Computed values

At the DFT-r2SCAN level, lanthanum orthoborate [Ama2] shows an electron DOS effective mass of 1.2 mₑ, an effective density of states for electrons at T = 300 K of 3.3e+19 cm^-3, an energy separation between the two lowest conduction bands of 0.16 eV, an effective mass of a hole (m*_h) of 1.2 mₑ, a DOS effective mass m*_DOS (holes) of 2.0 mₑ and a VB effective density of states at 300 K of 7.1e+19 cm^-3.